First-principles data

ScInGa₂O₆ [P3̄m1, no. 164], Zn at the Ga position (Zn_Ga), 1 out of 6; DFT (PBEsol); substitution energy E_sub 2.86 eV
InCu₇O₄ [C2/m, no. 12], N at the O position (N_O) (4-fold site), 1 out of 12; DFT (PBEsol); substitution energy E_sub 2.17 eV
Sr₂PdO₃ [Immm, no. 71], Au at the Pd position (Au_Pd), 1 out of 5; DFT (PBEsol); substitution energy E_sub 1.03 eV
Ta₂AsP [Imm2, no. 44], Se at the P position (Se_P), 1 out of 9; r2SCAN meta-GGA (remark: doubtful: it includes the strain energy of another functional's geometry); substitution energy E_sub 0.96 eV
Zr₂CN [P3̄m1, no. 164], P at the C position (P_C) (site 2 of 2), 1 out of 9; DFT-LDA (remark: doubtful: it includes the strain energy of another functional's geometry); substitution energy E_sub 0.22 eV
SnPtSe₄ [P2/m, no. 10], Bi at the Se position (Bi_Se) (next to 1 Pt and 2 Sn), 1 out of 16; r²SCAN+rVV10 (remark: doubtful: it includes the strain energy of another functional's geometry); substitution energy E_sub 1.29 eV
Ge₅Si₉ [R3m, no. 160], As at the Ge position (As_Ge) (site 4 of 5), 1 out of 15; DFT (PBEsol); substitution energy E_sub 0.55 eV
cobalt [Fd3̄m, no. 227], substitutional Ag (Ag_Co) (16-fold site), 1 out of 24; revPBE (remark: doubtful: it includes the strain energy of another functional's geometry); substitution energy E_sub 0.91 eV
In₆P₅Sb [P1, no. 1], Si at the P position (Si_P) (site 4 of 5), 1 out of 15; PET-OMAD-S (machine-learned potential); substitution energy E_sub 1.32 eV
Sc3InN4 [I4/mmm], Sn substituting for In, 1 in 4; DFT-LDA (remark: doubtful: it includes the strain energy of another functional's geometry); substitution energy E_sub 0.57 eV
HgReO3 [Pm-3m], Ga substituting for Re, 1 in 8; r²SCAN+D3(BJ)+SOC (remark: doubtful: it includes the strain energy of another functional's geometry); substitution energy E_sub -1.17 eV
La [I4/mmm], Sr substituting for La, 1 in 36; DFT (PBEsol); substitution energy E_sub 0.39 eV